{"formula": "low quartz (SiO2)", "case": "Ca_i, in the lowest-lying minimum on its diffusion path", "xc": "HSE06", "remark": "not checked against measurements", "relaxation volume ΔV_rel of the +2 charge state, Fermi energy at the valence band edge [Å³]": 12.5, "relaxation volume in charge state +2 with the Fermi level at the conduction band minimum [Å³]": 46.1}
{"formula": "substitutional Mn on Si sites at the (011) twin boundary in C54 TiSi2", "case": "0.88 solutes/nm², a < b < c setting", "xc": "PBEsol + Landauer transport", "remark": "the same calculation in r2SCAN missed its lab check on pure metals' clean boundaries; what a magnetic solute adds depends strongly on the functional; the functionals differ on the solute's moment; may not be converged", "solute-induced increase in specific grain boundary resistance [fΩ m²]": 0.278, "area-normalized resistance [fΩ m²]": 1.06, "average electron reflection coefficient [%]": 39.3, "ballistic Landauer conductance per unit area [×10¹⁵ S/m²]": 0.3708}
{"formula": "amorphous InGaZnO4 (cooled at 270 K/ps)", "case": "In atom (bonded to 6 O; to 5 O without the defect; 3.20 Å from the defect) at an O vacancy holding two H (charge +2; as one H on metal and a hydroxyl; the missing O was bonded to 3 Zn; nearest metals Zn at 1.8 Å, Zn at 2.2 Å, Zn at 2.5 Å, Zn at 3.2 Å and In at 3.7 Å)", "xc": "r2SCAN", "remark": "not checked against measurements; a learned potential made the glass; without the cell's charged background, about 0.2 eV higher per unit of positive charge; with the core hole its sign may differ", "initial-state In 1s binding energy relative to the average for indium in the defect-free film [eV]": 0.10, "initial-state In 1s core-level shift (CLS) from the same atom's binding energy in the pristine structure [eV]": -0.12}
{"formula": "gaseous OsMe", "case": "name: methylosmium", "xc": "ωB97M-V//ωB97X-D3(BJ)", "remark": "a ground state's spin is unsure", "energy of the relaxed anion relative to the anion at the neutral geometry [eV]": -0.02}
{"formula": "gaseous C6H5Br", "case": "name: bromobenzene", "xc": "PBE0-D3(BJ)//ωB97X-D3(BJ)", "remark": "not checked against measurements", "EA (adiabatic) [eV]": 0.11, "vertical detachment energy of the anion [eV]": 2.37}
{"formula": "amorphous Al2O3 surface at a coverage of 7.2 OH per nm²", "case": "C atom (bonded to 2 H, O and C) of intact adsorbed SiMe3(OEt), adsorption density 0.90 nm⁻²", "xc": "PBEsol ΔSCF on r2SCAN+rVV10 geometries", "remark": "its lab check passed, but had no case like this; one small patch, and a learned potential made the glass; the surface is metastable, as it has a lower form", "C 1s BE (vs. E_vac of the adsorbate-free surface, one-point calibration to experiment) [eV]": 292.22}
{"formula": "Mn on Mo's site beside a vacancy of Te in free-standing monolayer 2H-MoTe2", "xc": "dielectric-dependent range-separated hybrid r2SCAN", "remark": "such values missed their lab check", "(0/+) charge transition level above the VBM [eV]": 0.44, "(0/+) charge transition level below the CBM [eV]": 1.46, "ε(+1/0) vs. vacuum [eV]": -4.96, "(−/0) charge transition level above the VBM [eV]": 0.98, "(−/0) charge transition level below the CBM [eV]": 0.93, "ε(0/-1) vs. vacuum [eV]": -4.42}
{"formula": "Dy2O3", "sg": "Ia-3", "case": "P_i, Δμi = 0 for all elements, relative to the elemental phases", "xc": "HSE06", "remark": "a lower state may be missing; an unsure finite-size correction; the guest's 4f shell is frozen; not checked against measurements", "defect formation energy at the valence band maximum (q = +5) [eV]": -10.07}
{"formula": "bare Pt(111) surface", "case": "surface Pt atom (bonded to 9 Pt, and to C of the adsorbate; 0.2 Å above the adsorbate-free surface's top heavy atom; one of 3 alike) beside the adsorbed product of the step Ru(dmbd)(CO)3 → C9H9O3Ru* + H* (Ru(dmbd)(CO)3 dissociates at a C-H bond of one of the diene's methyls; dmbd = 2,3-dimethylbutadiene), adsorption density 0.94 nm⁻²", "xc": "PBEsol ΔSCF on r2SCAN+rVV10 geometries", "remark": "its lab check passed, but had no case like this; the program warned about the relaxation's electronic state; the product may have lower forms", "EB(Pt 4f7/2) (EF = 0, calibrated to one experimental line) [eV]": 71.53, "platinum 4f7/2 core-electron binding energy shift (ΔCEBE) from the same level in the substrate [eV]": 0.47}
{"formula": "wz-Al0.83Sc0.17N with a cation-site La concentration of 8.33%", "case": "0 GPa, Al36Sc8La4N48 quasirandom supercell, single configuration", "xc": "r2SCAN+rVV10", "unit-cell volume per cation site [Å³]": 23.37, "c/a lattice parameter ratio": 1.563, "average internal parameter u": 0.3894}
{"formula": "H-free amorphous silicon oxycarbide with 9 at.% C (Si42C10O64 model)", "case": "one Kr atom, bottleneck of one cell, ring = 7 Si + 7 O, d(bottleneck center–nearest atom) = 2.28 Å in the unperturbed host, guest–host d_min = 2.65 Å for Kr···O", "xc": "transition-state theory on r2SCAN+rVV10", "remark": "not checked against measurements; the glass is a bond-switching model; uncertain by an order of magnitude or more; a real film may be far more permeable", "cell-specific log10 permeability (mol/(m s Pa), dilute gas, T = 200 °C)": -31.7, "cell-specific log10 permeability (mol/(m s Pa), dilute gas, T = 400 °C)": -26.5, "cell-specific log10 permeability (mol/(m s Pa), dilute gas, T = 900 °C)": -21.3}
{"formula": "ZnCl2 + H2O2 → Zn(OOH)Cl + HCl (gas-phase protonolysis)", "xc": "collision-limit rate theory on ωB97M-V//ωB97X-D3(BJ)", "remark": "this method missed its lab check on rates; no saddle was found, and the real rate may be far lower", "base-10 logarithm of an upper limit to the limiting high-pressure rate constant k∞ in cm³ molecule⁻¹ s⁻¹ at 100 °C": -21.3, "base-10 logarithm of an upper limit to the limiting high-pressure rate constant k∞ in cm³ molecule⁻¹ s⁻¹ at 200 °C": -18.6, "base-10 logarithm of an upper limit to the limiting high-pressure rate constant k∞ in cm³ molecule⁻¹ s⁻¹ at 300 °C": -16.8, "base-10 logarithm of an upper limit to the limiting high-pressure rate constant k∞ in cm³ molecule⁻¹ s⁻¹ at 400 °C": -15.6}
{"formula": "layer of adsorbed CH on Si-terminated TiSi(210) (lattice parameters b < c < a)", "case": "simulation cell of 0.97 nm² in the surface plane", "xc": "r2SCAN+rVV10//rev-vdW-DF2", "remark": "not checked against measurements", "adlayer formation energy per adsorbate at 1.0/nm², with gaseous CH4 and H2 as reference states [eV]": 1.28, "adlayer formation energy per adsorbate at 4.1/nm², with gaseous CH4 and H2 as reference states [eV]": 1.35, "adlayer formation energy per adsorbate at 6.2/nm², with gaseous CH4 and H2 as reference states [eV]": 1.45, "adlayer formation energy per adsorbate at 8.2/nm², with gaseous CH4 and H2 as reference states [eV]": 1.53, "adlayer formation energy per adsorbate at 10.3/nm², with gaseous CH4 and H2 as reference states [eV]": 1.60, "adlayer formation energy per adsorbate at 12.3/nm², with gaseous CH4 and H2 as reference states [eV]": 1.71}
{"formula": "one N atom replacing one O atom in amorphous In-Ga-Zn oxide (In:Ga:Zn atomic ratio 2:1:3)", "case": "site: O, original bonds: In 2.19/2.22/2.23/2.25 Å, Fermi level: CBM, reference states: ½N2 and ½O2", "xc": "HSE06 (relaxed in HSE06)", "remark": "a learned potential made the glass; not checked against measurements, and a related check on crystals missed; one site in one model", "formation energy at charge +1 [eV]": 5.56, "formation energy at charge -1 [eV]": 3.98}
{"formula": "La,Si-codoped polar orthorhombic (Pca2_1) ZrO2 with La on 12.5% and Si on 6.25% of the cation sites and compensating vacancies on 3.12% of the O sites", "case": "zero stress, single Zr26La4Si2O62 SQS, single domain, axis 1 ∥ long axis, axis 3 ∥ P (fluorite reference)", "xc": "r2SCAN+rVV10", "remark": "not checked against measurements; the polar phase is strongly distorted", "elastic tensor component C11 [GPa]": 265, "elastic tensor component C22 [GPa]": 310, "elastic tensor component C33 [GPa]": 313, "elastic tensor component C23 [GPa]": 117, "elastic tensor component C13 [GPa]": 101, "elastic tensor component C12 [GPa]": 115}
{"formula": "zinc-blende Ge0.5Si0.5", "case": "Fe_Ge, relaxation time approximation at 300 K, ordered configuration, -1 charge state, spin moment 1 μB, defect density 1e20 cm⁻³, carrier scattering excluded", "xc": "r2SCAN + T-matrix and Boltzmann transport", "remark": "this method missed its lab check on dopants that give free carriers; leaves out scattering by the defect's spin or reorientation; rough, as its electronic state depends on the k-points; the real, disordered material conducts heat much less well", "cut-off frequency below which phonon modes account for 50% of the lattice heat conduction [THz]": 3.1, "MFP below which phonons contribute 50% of the lattice thermal conductivity [nm]": 53}
{"formula": "gaseous SiBr(NMe2)3", "case": "name: bromotris(dimethylamino)silane", "xc": "ωB97M-V//ωB97X-D3(BJ)", "remark": "not checked against measurements; the ion is at best metastable", "vertical detachment energy of the anion [eV]": 1.77}
{"formula": "Ni2Al3", "sg": "P-3m1", "case": "interstitial Si", "xc": "LAK + defect scattering theory", "remark": "not checked against measurements", "orientationally averaged specific residual resistivity (dilute limit) [μΩ cm per at.%]": 11.7}
{"formula": "aqueous [In(C2H3N)(H2O)5]³⁺", "case": "octahedral, singlet, ligand bound by 1 N; ligand, in any protonation state: acetonitrile", "xc": "B3LYP-D4/C-PCM with no outer waters", "maximum harmonic vibrational wavenumber [cm⁻¹]": 3789}
{"formula": "SiH2 on the bare RuAl(110) surface", "case": "molecularly adsorbed at 1.00 per nm²", "xc": "rev-vdW-DF2", "remark": "at best metastable, as a reacted form is lower in r2SCAN+rVV10", "shortest adsorbate–surface Si–Ru distance [Å]": 2.41}
{"formula": "aqueous cleavage of the Si-N bond of Si(NH2)2F-NHSiH3 (a cluster model of silicon nitride) by NH2OH (by its O)", "case": "with 3 extra explicit water molecules and 1 M etchant, via an associative route", "xc": "PBE0-D3(BJ)/SMD//B3LYP-D4", "remark": "this method missed its lab check; probably overstates the barrier, as another protonated group would leave first; ωB97M-V's Si-N barriers are far below those from measured etch rates", "overall free-energy barrier ΔG‡ (25 °C, largest climb from the reactants or any earlier minimum) [kJ/mol]": 54.0, "log10 of the reaction rate per bond in 1/s from the Eyring equation at 25 °C with 1 M etchant": 3.3}
{"formula": "SiCl2N(C(CH3)(NCH3))(CH3) adsorbate on Si-terminated CoSi2(111)", "xc": "optB88-vdW//rev-vdW-DF2", "remark": "the same calculation in rev-vdW-DF2 missed its lab check", "ΔEf (references: CH4(g), NH3(g), SiH4(g), HCl(g), H2(g)) [eV]": 0.04}
{"formula": "indium gallium oxide (amorphous, 3 In per 1 Ga)", "case": "O atom (neighbours In at 2.07 Å (which has 6 O), In at 2.23 Å (6 O), In at 2.34 Å (6 O), In at 2.60 Å (6 O)), quenched, defect-free, sample ID 2, 1 eV broadening applied, energy calibrant: measured ZnO peak", "xc": "LAK with a full core hole on r2SCAN geometries", "remark": "not checked against measurements; a learned potential made the glass", "oxygen K-edge photoabsorption cross section at peak 1 of 2 [Mb]": 0.96, "cross section at the 2nd of 2 maxima in the O K-edge NEXAFS [Mb]": 0.79}
{"formula": "AuBa", "sg": "Pnma", "case": "crystal structure from r²SCAN, cell edges b, c, a in order of increasing length", "xc": "PBEsol", "average carrier speed at the Fermi level [×10⁵ m/s]": 4.37}
{"formula": "a-TiO2 with a surface OH coverage of 4.1 per nm²", "case": "reaction O-H* + Ru(EtCp)2 → O-Ru(EtCp)* + EtCpH (Ru(EtCp)2 = bis(ethylcyclopentadienyl)ruthenium) at a full inhibitor layer of 3-hexyne (bound by hexyne + H* → C6H11*; 2.7 per nm²), less one molecule per cell,, lateral cell area: 1.46 nm²", "xc": "r2SCAN+rVV10", "remark": "not checked against measurements; an unconfirmed saddle; one patch of a glass that a learned potential made", "apparent barrier (transition state vs. separated reactants) [eV]": 1.13, "Ea from the adsorbed state [eV]": 2.21, "increase in TS energy caused by the inhibitor, relative to the uninhibited surface, each at its best site [eV]": 0.73}
{"formula": "pristine W(110)", "case": "reaction HfCl4 → HfCl3* + Cl* at a full inhibitor layer of ethanethiol (bound by EtSH → C2H5S* + ½ H2; 6.1 per nm²), less one molecule per cell,, lateral cell area: 1.48 nm²", "xc": "rev-vdW-DF2//r2SCAN+rVV10", "remark": "not checked against measurements; from a constrained structure, not a true saddle; the top may be a constrained point on the way into the layer", "apparent barrier (transition state vs. separated reactants) [eV]": -0.04, "increase in TS energy caused by the inhibitor, relative to the uninhibited surface, each at its best site [eV]": 2.58}
{"formula": "the reaction Ni(CH3N(CH3)CHCH(CH3)O)(dmap)* → Ni(dmap)* + CH3N(CH3)CHCH(CH3)O* on Ni/Si-terminated NiSi(111)", "case": "dmap: 1-dimethylamino-2-propoxide", "xc": "rev-vdW-DF2", "remark": "the saddle has no imaginary mode on a rigid slab; the barrier may be too low, as DFT didn't follow the whole path", "length of the breaking Ni-O bond in the transition state [Å]": 2.97, "net adsorbate charge at the transition state from Bader analysis [e]": -2.29, "zero-point vibrational energy correction to the forward reaction barrier [eV]": -0.02}
{"formula": "amorphous multicomponent oxide with In, Ga and Zn cations in a mole ratio of 1:3:2", "case": "Ga atom (bonded to 4 O; 3.62 Å from the defect) at interstitial H (charge +1; as a hydroxyl; nearest metals Ga at 2.5 Å, Ga at 2.6 Å, In at 2.9 Å, In at 3.3 Å and Zn at 3.5 Å)", "xc": "r2SCAN", "remark": "such values missed their lab check; a learned potential made the glass", "⁷¹Ga C_Q [MHz]": -14.8, "asymmetry parameter η of the electric field gradient tensor": 0.50}
{"formula": "free pair of neutral helium and iodine atoms", "case": "most stable electronic state found, E = 0 for the dissociated atoms", "xc": "scalar-relativistic r2SCAN", "remark": "not checked against measurements", "V(r = 2.4 Å) [eV]": 0.241, "V(r = 2.6 Å) [eV]": 0.119, "V(r = 2.8 Å) [eV]": 0.057, "V(r = 3 Å) [eV]": 0.026}
{"formula": "reaction LuI(g) → Lu(g) + I(g)", "xc": "r2SCAN-D4//ωB97X-D3(BJ)", "remark": "not checked against measurements; includes a large, rough spin-orbit shift; an atom's spin-orbit lowering may be too small", "dissociation energy at 0 K [eV]": 3.84}
{"formula": "polar orthorhombic (Pca21) ZrO2 with La on 6.25% of the cation sites and compensating vacancies on 1.56% of the O sites", "case": "(001) film at +1% biaxial strain, one quasi-random Zr30La2O63 cell", "xc": "PBEsol", "remark": "not checked against measurements", "cell length a [Å]": 5.337, "lattice constant b [Å]": 5.127, "lattice constant c [Å]": 5.084}
{"formula": "NH2/NH-terminated β-Si3N4(0001) (6.0 NH2 nm⁻², 6.0 NH nm⁻²)", "case": "band of the scissor of NH2 bonded to two Si (one mode per cell) at the reacting site after the step N-H* + MoF6 → N-MoF5* + HF, lateral cell size 1.5 nm²", "xc": "rev-vdW-DF2", "remark": "such values missed their lab check in r2SCAN+rVV10; the product may have lower forms", "harmonic frequency ω [cm⁻¹]": 1545}